Computed values

stannite Cu2ZnGeS4 (I-42m), Cl substituting for S, 12.5% Cl by r2SCAN+rVV10 -> calculated HOMO-LUMO gap 0.000 eV
K2S5Sn2 (C2/c, No. 15), As_S (site 1 of 3), 1 in 20 by HSE03 -> calculated HOMO-LUMO gap 1.283 eV, total magnetization of the cell 1 μ_B, largest local spin magnetic moment μ_spin 0.521 μ_B